Computed values

Formula & Symmetry & Theory & Result \\
\hline
CoNi$_{3}$Si$_{4}$ (cobalt nickel silicide) & #6 & r2SCAN & Co–Si nearest-neighbor distance 2.24 Å; Ni–Si nearest-neighbor distance 2.25 Å \\
In$_{2}$GaSe$_{4}$ (indium gallium selenide) & #121 & r2SCAN+rVV10 & Ga–Se nearest-neighbor distance 2.41 Å; In–Se nearest-neighbor distance 2.68 Å \\
Sr$_{2}$Pd$_{2}$Ag intermetallic & #71 & r2SCAN & nearest-neighbour Pd–Pd distance 2.78 Å; Pd–Ag nearest-neighbor distance 2.79 Å; Sr–Pd nearest-neighbor distance 3.10 Å \\
Ca2Rh4GaSn3 & P-4m2 & r2SCAN & Rh–Ga nearest-neighbor distance 2.58 Å; Rh–Sn nearest-neighbor distance 2.58 Å; Ca–Sn nearest-neighbor distance 3.35 Å \\
Na$_{3}$InCr$_{2}$S$_{6}$ (sodium indium chromium sulfide) & #12 & r2SCAN & Cr–S nearest-neighbor distance 2.45 Å; In–S nearest-neighbor distance 2.61 Å; Na–S nearest-neighbor distance 2.76 Å \\
ditantalum boride & #140 & r2SCAN & nearest-neighbour B–B distance 2.43 Å; Ta–B nearest-neighbor distance 2.48 Å \\
Ca$_{8}$As$_{5}$Br & #82 & r2SCAN+rVV10 & Ca–As nearest-neighbor distance 2.89 Å; Ca–Br nearest-neighbor distance 3.07 Å \\
Sc$_{4}$SiC$_{2}$S & #187 & r2SCAN & Sc–C nearest-neighbor distance 2.30 Å; Sc–S nearest-neighbor distance 2.64 Å; Sc–Si nearest-neighbor distance 2.96 Å \\
Rb$_{4}$La$_{3}$PaTe$_{8}$ (rubidium lanthanum protactinium telluride) & #166 & r2SCAN+rVV10 & Pa–Te nearest-neighbor distance 3.18 Å; La–Te nearest-neighbor distance 3.24 Å; Rb–Te nearest-neighbor distance 3.63 Å \\
RhSi4As4 & P1 & r2SCAN & Rh–Si nearest-neighbor distance 2.32 Å; Si–As nearest-neighbor distance 2.34 Å \\
Fe2Al & I41/amd & r2SCAN & Fe–Al nearest-neighbor distance 2.57 Å; nearest-neighbour Fe–Fe distance 2.57 Å \\
Li2NiRhO4 & P2/m & r2SCAN+U & Rh–O nearest-neighbor distance 1.99 Å; Ni–O nearest-neighbor distance 2.02 Å; Li–O nearest-neighbor distance 2.08 Å \\